Calculated properties

Compound; Space group; System; Functional; Volume [Å³ per atom]
ordered Ba0.5Sr0.5SnS3; Amm2, no. 38; -; DFT (r2SCAN); 24.0
Au4LaSb; F-43m, no. 216; -; mBEEF; 21.0
WPtCu; P4/nmm; -2% biaxial strain in the (110) plane; HISS+SOC; 13.9
Ba3B2Sn3O12; P-62m; -; DFT (r2SCAN); 13.9
Sr5CaAs4P2; Amm2; -; PET-OMAD-S (machine-learned potential); 28.3
ScGa3Al2N6; P-4m2; -; PET-OMAD-S (machine-learned potential); 11.5
CdO3Zn2; P6_3mc, no. 186; -; PET-MAD-S 1.6 (machine-learned potential); 13.2
Ge4Pb7Si; P3m1, no. 156; -; DFT (LDA); 31.4